1. Si, W_i, net spin 1 μB at charge +1 and 0 μB at charge 0: DD-r2SCAN (remark: such values missed their lab check) vertical emission energy for radiative electron capture at charge state +1 0.73 eV, optical ionization energy (vertical) for electron detrapping from charge 0 0.90 eV, vertical emission energy for radiative hole capture at charge state 0 0.25 eV, vertical absorption energy for exciting a valence band electron to the defect at charge +1 0.42 eV
2. β-Si3N4, Os_Si, net spin 0 μB at charge -2 and 1 μB at charge -3: HISS (remark: one charge is never the lowest (negative U); the spin is unsure; such values missed their lab check) vertical emission energy for radiative electron capture at charge state -2 0.98 eV, optical ionization energy (vertical) for electron detrapping from charge -3 3.31 eV, vertical emission energy for radiative hole capture at charge state -3 3.31 eV, vertical absorption energy for exciting a valence band electron to the defect at charge -2 5.64 eV
3. α-Al2O3, Rh_i, net spin 1 μB at charge 0 and 0 μB at charge -1: DD-r2SCAN (remark: such values missed their lab check) vertical emission energy for radiative electron capture at charge state 0 1.01 eV, optical ionization energy (vertical) for electron detrapping from charge -1 5.18 eV, vertical emission energy for radiative hole capture at charge state -1 4.96 eV, vertical absorption energy for exciting a valence band electron to the defect at charge 0 9.14 eV
4. m-HfO2, Re_Hf, net spin 0 μB at charge -3 and 1 μB at charge -4, in a metastable form at charge -3: DFT (r2SCAN) (remark: one charge is never the lowest (negative U); a lower electronic state was found; such energies were too low in their lab check) vertical emission energy for radiative electron capture at charge state -3 0.16 eV, optical ionization energy (vertical) for electron detrapping from charge -4 2.04 eV